Simulation summary

Calculations on a (21-30) 180° domain wall decorated with an aluminum vacancy in wurtzite AlN (IDB* structure, kink-kink separation 2.5 cells, kink-mediated wall motion using the existing kinks, defect charge state q = -3, areal density 1/(123 Å²) on the wall) with LDA on r²SCAN+rVV10 geometries (remark: not checked against measurements; the wall is held partway through a step, so it depends on the defects' spacing; uncorrected for its images' field, which can attract the wall) yield a domain-wall binding energy of the defect (positive = bound) of 0.794 eV. Calculations on N on the O sublattice at the 180° domain boundary on (010) in polar orthorhombic ZrO2 (Pca2_1, No. 29) (tetragonal order retained and polar layers in registry across the DW, defect charge -1, site (0.25, 0.75, 0.25) of the nonpolar reference cell, O site coordination 3, 1 defect/54 Å² of DW) with LDA on r²SCAN+rVV10 geometries (remark: not checked against measurements; the wall slides freely from some places; uncorrected for its images' field, which can attract the wall) yield a domain-wall binding energy of the defect (positive = bound) of 0.413 eV. Calculations on La on the Hf sublattice at the 180° domain boundary on (010) in polar orthorhombic HfO2 (Pca2_1, No. 29) (with the tetragonal pattern reversed and the polar layers in register, which is locally Pbca, at +1% biaxial strain across the polar axis, charge -1, defect at (0, 0, 0) of the non-polar parent's cell, one defect per 53 Å² of wall) with r²SCAN on r²SCAN+rVV10 geometries (remark: not checked against measurements; uncorrected for its images' field, which can attract the wall) yield a domain-wall binding energy of the defect (positive = bound) of 0.094 eV and an absolute energy difference between the two domains of 0.000 eV. With r²SCAN on r²SCAN+rVV10 geometries, we obtain for V_O point defect at the 180° DW on (010) in o-HfO2 (Pca2_1) (with the tetragonal pattern kept and the polar layers in register, at -1% biaxial strain across the polar axis, charge 0, defect at (0.25, 0.75, 0.25) of the non-polar parent's cell, 3-fold O site, one defect per 53 Å² of wall) (remark: not checked against measurements) a domain-wall binding energy of the defect (positive = bound) of 0.068 eV and an absolute energy difference between the two domains of 0.000 eV. With r²SCAN+rVV10, we obtain for O-bound H⁺ at the 180° DW on (110) in o-Hf0.5Zr0.5O2 (Pca2_1) (tetragonal pattern reversed, polar layers in register, cations ordered in planes alternating along c, charge +1, defect at (0.25, 0.75, 0.25) of the non-polar parent cell, 3-fold O site, one defect per 74 Å² of wall) (remark: not checked against measurements; uncorrected for its images' field, which can attract the wall) a domain-wall binding energy of the defect (positive = bound) of 0.148 eV and an absolute energy difference between the two domains of 0.000 eV. With HSE06 on r²SCAN+rVV10 geometries, we obtain for N on the O sublattice at the 180° domain boundary on (010) in polar orthorhombic HfO2 (Pca2_1, No. 29) (with the tetragonal pattern reversed and the polar layers in register, which is locally Pbca, at -2% biaxial strain across the polar axis, charge -1, defect at (0.25, 0.75, 0.25) of the non-polar parent's cell, 3-fold O site, one defect per 52 Å² of wall) (remark: not checked against measurements; uncorrected for its images' field, which can attract the wall) a domain-wall binding energy of the defect (positive = bound) of 0.043 eV and an absolute energy difference between the two domains of 0.002 eV. With r²SCAN+rVV10, we obtain for W in place of Ti at the head-to-tail 90° domain wall on (101) in tetragonal PbTiO3 (charge +2, defect at (0.5, 0.5, 0.5) of the non-polar parent's cell, one defect per 89 Å² of wall) (remark: not checked against measurements; the periodic cell distorts the wall's potential step; uncorrected for its images' field, which can attract the wall) a domain-wall binding energy of the defect (positive = bound) of 0.103 eV and an absolute energy difference between the two domains of 0.001 eV. With r²SCAN on r²SCAN+rVV10 geometries, we obtain for Zn in place of Ga at the 180° domain wall on (21-30) in wurtzite GaN (an IDB* with a kink every 2½ cells, whose step moves those kinks, charge -1, one defect per 87 Å² of wall) (remark: not checked against measurements; uncorrected for its images' field, which can attract the wall) a domain-wall binding energy of the defect (positive = bound) of 0.048 eV and an absolute energy difference between the two domains of 0.000 eV. With r²SCAN+rVV10, we obtain for Ce substituting for Zn at the 180° domain wall on (21-30) in wurtzite ZnO (IDB* structure, kink-kink separation 2.5 cells, kink-mediated wall motion using the existing kinks, defect charge state q = +2, areal density 1/(89 Å²) on the wall) (remark: not checked against measurements; one structure has almost no gap; uncorrected for its images' field, which can attract the wall) a domain-wall binding energy of the defect (positive = bound) of 0.253 eV and an absolute energy difference between the two domains of 0.000 eV. With HSE06 on r²SCAN+rVV10 geometries, we obtain for an Si_Al–C_N complex at the 180° domain wall lying in the (11-20) plane of wurtzite AlN (armchair-type inversion boundary, defect complex of charge 0 at fractional coordinates (0.333, 0.667, 0) and (0.333, 0.667, -0.5) of the nonpolar parent phase, one per 107 Å² of wall) (remark: not checked against measurements) a domain-wall binding energy of the defect (positive = bound) of 0.041 eV and an absolute energy difference between the two domains of 0.742 eV. With HSE06 on r²SCAN+rVV10 geometries, we obtain for Zr on the Hf sublattice at the 180° domain boundary on (010) in polar orthorhombic HfO2 (Pca2_1, No. 29) (in-register polar layers, tetragonal pattern unchanged, biaxial strain -2% in the plane normal to the polar axis, defect charge 0, non-polar parent-cell position (0, 0, 0), 1 defect/52 Å² of wall) (remark: not checked against measurements) a domain-wall binding energy of the defect (positive = bound) of 0.026 eV and an absolute energy difference between the two domains of 0.001 eV. Calculations on Cd in place of Al at the 180° domain wall on (11-20) in wurtzite AlN (the armchair inversion boundary, charge -1, one defect per 107 Å² of wall) with LDA on r²SCAN+rVV10 geometries (remark: not checked against measurements; uncorrected for its images' field, which can attract the wall) yield a domain-wall binding energy of the defect (positive = bound) of 0.024 eV and an absolute energy difference between the two domains of 0.000 eV. With r²SCAN on r²SCAN+rVV10 geometries, we obtain for the Fe_Ti–V_O defect complex at the 180° (100) domain wall in tetragonal BaTiO3 (in-plane lattice (a, b) clamped to SrTiO3, charge +1, defect coordinates (0.5, 0.5, 0.5) and (0.5, 0, 0.5) referred to the non-polar parent unit cell, 1 defect / 65 Å² of wall) (remark: not checked against measurements; uncorrected for its images' field, which can attract the wall) a domain-wall binding energy of the defect (positive = bound) of 0.007 eV and an absolute energy difference between the two domains of 0.000 eV.